Computed values

MACE-MPA-0 (machine-learned potential) gives Bi2MgO4 (space group C2/m) a formation enthalpy of -1.65 eV/atom.